{"compound": "SiLaAlOxNy glass (Si:La:Al = 67:19:14, O:N = 70:30)", "method": "r²SCAN+rVV10", "remark": "a learned potential made the glass", "Cahill-Pohl minimum thermal conductivity at 300 K [W/(m K)]": 1.1, "Cahill-Pohl lower limit to the thermal conductivity at high T [W/(m K)]": 1.4, "P-wave velocity VP [km/s]": 6.46, "shear-wave velocity VS [km/s]": 3.54}